crystal, symmetry, system, functional, median free path (heat carriers) [nm], median speed (heat carriers) [km/s], median lifetime (heat carriers) [ps]
tetragonal Zn₂GaPN₄, No. 82, temperature: 600 K, r2SCAN, 110, 4.2, 24
hexagonal Mo₉Se₁₁, No. 176, temperature: 300 K, r2SCAN, 61, 1.9, 28